bixbyite In2O3 (Ia-3), F on O's site next to N on O's site, charge +1, spin 1/2, about C1 symmetry, nucleus: In with 1 N at 2.11 Å, 4 O at 2.16 to 2.19 Å and 1 F at 2.28 Å, 2.11 Å from the atom with the most spin
functional: hybrid DFT (HSE06)
¹¹⁵In nuclear quadrupole coupling constant: -250 MHz
nuclear quadrupole coupling asymmetry η: 0.45
spin-up minus spin-down electron count in the atom's Voronoi cell: -0.007 electrons
local s-channel spin population (PAW-sphere projection): -0.009 electrons
net p-electron spin within the atom's projector augmented-wave sphere: -0.007 electrons
integrated d spin density inside the atomic PAW sphere: 0.002 electrons

InGaZnO₄ (P2/m, #10), iridium dopant on a gallium site, Ga and Zn ordered in rows, charge +3, spin 1/2, about Cs symmetry, nucleus: In with 6 O at 2.12 to 2.31 Å, 3.71 Å from the atom with the most spin, mean of 2 alike
functional: r²SCAN on HSE06 geometries
remark: the sign means little, as η is near 1
¹¹⁵In nuclear quadrupole coupling constant: 159 MHz